DFT results

When Na6AuAgO4 (Cmmm) is calculated with WC, the hole effective mass m_h* harmonically averaged over directions is 4.029 m0.

We ran DFT-PBEsol on YSc₃In₂N₆ (Pmm2, No. 25) (remark: doubtful) and found that its hole effective mass m_h* harmonically averaged over directions is 0.615 m0.

We ran PBE+D3(BJ) on a two-dimensional structure of WMo₂S₄Se₂ (Cm, No. 8) (2 layers) and found that its hole effective mass m_h* harmonically averaged over directions is 1.056 m0.

We ran DFT-PBEsol on a sheet of As2Se2S and found that its hole effective mass m_h* harmonically averaged over directions is 0.381 m0 and its ΔE_mix vs. isostructural 2D As₂Se₃ and 2D As₂S₃ is -5.149 meV atom⁻¹.

We ran r2SCAN+D3(BJ) on a two-dimensional structure of rhombohedral molybdenum disulfide (2 layers) and found that its hole effective mass m_h* harmonically averaged over directions is 1.028 m0.

We ran DFT-PBEsol on Cu₃TaTeSe₃ (R3m, No. 160) and found that its hole effective mass m_h* harmonically averaged over directions is 0.487 m0, its G_H is 24.75 GPa, its Hill-averaged Young's modulus is 61.26 GPa, its maximum zone-centre vibrational frequency of the computational cell is 276.7 1/cm and its mixing energy relative to Cu₃TaTe₄ and Cu₃TaSe₄ in the P-43m structure is -0.585 meV atom⁻¹.

When GeSb₂Se₄ (R3m, No. 160) is calculated with DFT (LDA) (remark: doubtful: the gap is so narrow that the bands may be inverted), the hole effective mass m_h* harmonically averaged over directions is 0.116 m0.

We ran DFT-PBEsol on Al4AsP3 (P63mc) and found that its hole effective mass m_h* harmonically averaged over directions is 0.394 m0 and its mixing energy relative to AlAs and AlP in the P63mc structure is 3.048 meV atom⁻¹.

We ran PBE+D3(BJ) on a two-dimensional structure of Y₂Bi₂Se₃Te₃ (Cm, No. 8) (1 layer) and found that its hole effective mass m_h* harmonically averaged over directions is 0.465 m0.

We ran PBE+D3(BJ) on a two-dimensional structure of cadmium chloride (R-3m, No. 166) (2 layers) (remark: doubtful) and found that its hole effective mass m_h* harmonically averaged over directions is 1.165 m0.

When YAlIn₂N₄ (Cmmm, No. 65) is calculated with DFT-PBE (remark: doubtful), the hole effective mass m_h* harmonically averaged over directions is 0.465 m0.

When Zn₆Al₃GaO₁₂ (Pm, No. 6) is calculated with DFT (LDA), the hole effective mass m_h* harmonically averaged over directions is 1.196 m0 and the mixing energy relative to Zn₃Ga₂O₆ and Zn₃Al₂O₆ in the R3m structure is 14.66 meV atom⁻¹.

We ran DFT (LDA) on Ga₂TeSe (P3m1, No. 156) (remark: doubtful: the gap is so narrow that the bands may be inverted) and found that its hole effective mass m_h* harmonically averaged over directions is 0.163 m0.

When GeSn₂SiO₈ (P3, No. 143) is calculated with LAK, the hole effective mass m_h* harmonically averaged over directions is 3.443 m0.

We ran DFT-PBEsol on MgCdHgTe₃ (C222, No. 21) and found that its hole effective mass m_h* harmonically averaged over directions is 0.160 m0 and its mixing energy relative to MgHg₂Te₃ and MgCd₂Te₃ in the I-4m2 structure is 1.643 meV atom⁻¹.

When Bi3SbSeS2Te3 (Cm) is calculated with PBE+D3(BJ), the hole effective mass m_h* harmonically averaged over directions is 0.225 m0 and the mixing energy relative to Bi₃SbS₃Te₃ and Bi₃SbSe₃Te₃ in the Cm structure is -2.407 meV atom⁻¹.

We ran rev-vdW-DF2 on a sheet of alpha-SnSe (Pnma) (2 layers) (remark: doubtful) and found that its hole effective mass m_h* harmonically averaged over directions is 0.193 m0.

We ran DFT-PBEsol on SnGeSi2O8 (C2) (remark: doubtful) and found that its hole effective mass m_h* harmonically averaged over directions is 3.416 m0.

When Pb₂MoWO₈ (I-4, No. 82) is calculated with LAK, the hole effective mass m_h* harmonically averaged over directions is 1.488 m0 and the mixing energy relative to PbWO₄ and PbMoO₄ in the I41/a structure is 0.139 meV atom⁻¹.

When RbAuI₂Br (P-1, No. 2) is calculated with DFT-PBE (remark: doubtful: the gap is so narrow that the bands may be inverted), the hole effective mass m_h* harmonically averaged over directions is 0.180 m0.

We ran rVV10 on SnGe₃I₈ (R-3m, No. 166) (remark: doubtful) and found that its hole effective mass m_h* harmonically averaged over directions is 1.170 m0.

We ran DFT-r2SCAN on CsPbI₂Br perovskite (P4/mmm, No. 123) and found that its hole effective mass m_h* harmonically averaged over directions is 0.159 m0.

We ran DFT-PBEsol on PbCdSSe (R3m, No. 160) and found that its hole effective mass m_h* harmonically averaged over directions is 0.484 m0.

We ran DFT-PBE on Ag₃In₂BiO₆ (C2/m, No. 12) and found that its hole effective mass m_h* harmonically averaged over directions is 1.560 m0, its G_H is 27.22 GPa, its Hill-averaged Young's modulus is 74.87 GPa, its maximum zone-centre vibrational frequency of the computational cell is 545.6 1/cm, its mixing energy relative to AgInO₂ and AgBiO₂ in the R-3m structure is -6.996 meV atom⁻¹ and its polycrystalline Poisson's ratio ν (Hill average) is 0.375.